Computed values

formula  symmetry  system  experimental value  theory  remark  result
GaZnAu  P31m  substitutional Cu impurity at the Au site (Cu_Au) (next to 6 Ga and 3 Zn), 1 out of 9  -  r²SCAN  -  lattice constant a 7.221 Å; c-axis length 3.254 Å; average distance from the dopant site to its 9 nearest neighbors 2.581 Å; volumetric strain based on volume per atom -2.055 %
Al₂CuRu  Cmme  (110) surface plane, 4.3-Å-thick slab  -  r²SCAN  doubtful: it includes the strain energy of another functional's geometry  surface energy σ 1.8 J/m²
Ti₂CO₂  I4̄m2  2D sheet, 3-layer stack  -  LDA  -  ionization potential (IP) 7.0 eV
InGaNAs  -  (11-20) film, about 8 Å thick (on the ordered crystal's own axes)  -  PBE+D3(BJ)  -  CBM depth below vacuum 4.6 eV
MoW₂NbSe₈  Pmm2  substitutional Fe impurity at the W site (Fe_W) (site 2 of 2), 1 out of 4  -  PET-OMat-S (machine-learned potential)  doubtful: it includes the strain energy of another functional's geometry  energy of substitution 1.0 eV
TiMg₂GeO₆  R3  substitutional Hf impurity at the Ti site (Hf_Ti), 1 out of 4  -  GGA-PBE  doubtful: it includes the strain energy of another functional's geometry  energy of substitution -0.7 eV
GeHfSiO6  P1  -  -  GGA-PBEsol  -  mass density 4.359 g/cm^3; mean NN distance 1.698 Å; lattice constant a 4.936 Å; lattice parameter b 5.516 Å; c-axis length 5.822 Å; average nearest-neighbor distance around Si (CN = 4) 1.634 Å
BiNaO₂  P2₁/m  -  -  SevenNet-0 (machine-learned potential)  -  E_form -1.3 eV/atom
SnSb2Se2Te2  R3m  Pb substituting for Sb (3-fold site), 25% Pb  -  rVV10  -  calculated energy gap between occupied and unoccupied states 0.000 eV
ScGa2AlN4  P3m1  neutral Al-on-Ga antisite (site 1 of 2), 32-atom cell  -  GGA-PBE  -  average nearest-neighbor outward relaxation at the defect site -0.052 Å; maximum atomic displacement in the host lattice 0.054 Å
SiGe  P1  Al substituting for Si (site 6 of 6), 1 in 24  Si0.5Ge0.5 (alloy, amorphous): optical gap 1.43 eV (film, hydrogenated a-Si,Ge:H, about 50 at.% Ge, magnetron sputtered, Tauc plot)  r²SCAN  -  calculated largest energy gap near the Fermi level 0.653 eV; calculated energy gap between occupied and unoccupied states 0.000 eV
Mg4ZnO5  Immm  (010) surface, 6.3 Å film  -  LDA  doubtful: it includes the strain energy of another functional's geometry  surface energy σ 1.3 J/m²
Zr3SnC4  P-43m  -  -  GGA-PBE  -  compression modulus 134 GPa
SnCdPt₂  P6̄m2  (112̄0) surface plane, 8.3-Å-thick slab  -  GGA-PBE  -  WF 4.5 eV
nickel orthosilicate spinel  -  neutral Si monovacancy (V_Si), supercell of 28 atoms  -  GGA-PBE  -  total spin magnetic moment of the cell 12 Bohr magnetons; max. atomic spin moment ms 1.474 Bohr magnetons
CuMgAs  P4/nmm  neutral As monovacancy (V_As), 24-atom supercell, referenced to the pure elements  -  GGA-PBEsol  doubtful: it includes the strain energy of another functional's geometry  energy of formation 2.2 eV